DFT results

SnSi2O6 [C2/c], (100) surface, ending in 2 O over Si and, on the other side, ending in O over Sn
functional: r2SCAN meta-GGA
mean E_surf: 1.00 J/m2
energy of occupied surface states above the valence band maximum: 0.61 eV
lowest empty surface level below the bottom of the conduction band: 0.32 eV
tensile surface stress averaged over both faces and all in-plane directions: 0.9 N/m

MgSc₅N₆ (magnesium scandium nitride) [C2/m], (110) surface, outermost layer a half-occupied layer of Sc, subsurface N, Sc, N and Sc
functional: r2SCAN meta-GGA
surface energy per unit area: 1.94 J/m2

LiAsO₃(110) surface [C2/c], outermost layer O (out of AsO₂), subsurface AsO (out of AsO₂) and O
functional: r2SCAN meta-GGA
energy of occupied surface states above the valence band maximum: 1.10 eV
azimuthally averaged tensile surface stress: 0.3 N/m

hollandite-type AgMn₄O₈(110) surface, outermost layer Ag, subsurface O
functional: r2SCAN meta-GGA
E_vac − EF: 4.65 eV

Ca2HfO4 [Pbam], O vacancy, site 4g at 0.23 0.04 0
functional: DD-RSH-CAM
remark: further charges may be stable
E(+2/+1) - E_VBM: 4.19 eV
E_CBM - E(+2/+1): 2.81 eV
E(+1/0) - E_VBM: 5.08 eV
E_CBM - E(+1/0): 1.91 eV

Mg₂Cd₃Se₅ (magnesium cadmium selenide) [I-4m2], Cd_Se defect, 2c lattice site at (0, 0.5, 0.25) in reduced coordinates
functional: r²SCAN+rVV10 with HSE06 band edges
PL FWHM (300 K, hole capture, initial charge +1): 0.35 eV

kyanite (Al₂SiO₅), Va_Si⁰ defect, Si-rich chemical potentials, position 2i, (x, y, z) = (0.21, 0.7, 0.07)
functional: r2SCAN meta-GGA
energy of formation: 14.60 eV

Bi₂O₃ (bismuth oxide) [P2₁/c], Oᵢ defect, at the allowed chemical potentials that minimize its formation energy
functional: r²SCAN with HSE06 band edges
remark: further charges may be stable
charge-state 0 formation energy (EF at the VB maximum): 1.53 eV
charge-state -2 formation energy (EF at the VB maximum): 3.70 eV